DFT results

amorphous SiO2 with 4.1 OH per nm², surface Si atom (bonded to 4 O; 1.7 Å below the surface's top heavy atom; one of 7 alike)
functional: PBEsol ΔSCF on r²SCAN+rVV10 geometries
remark: its lab check passed, but had no case like this; one small patch, and a learned potential made the glass; the surface is metastable, as it has a lower form
core-level Si 2p3/2 binding energy (from the vacuum level, calibrated to one measured line): 108.63 eV
core-level Si 2p3/2 binding-energy shift (relative to the substrate's own line): 0.04 eV

bare Si(100) p(2×2) surface with tilted dimers, Si atom (in H2ISi; bonded to 2 H and I, and to Si of the surface) of reacted SiH2I2 (split into H2ISi (on Si) and I (on Si)), surface coverage 0.85 nm⁻²
functional: PBEsol ΔSCF on r²SCAN+rVV10 geometries
remark: its lab check passed, but had no case like this; other products may be lower; less sure, as electrons probably drifted into a level that the hole pulls down
core-level Si 2p3/2 binding energy (from the vacuum level of the adsorbate-free surface, calibrated to one measured line): 105.94 eV
core-level Si 2p3/2 binding-energy shift (relative to the substrate's own line): 1.60 eV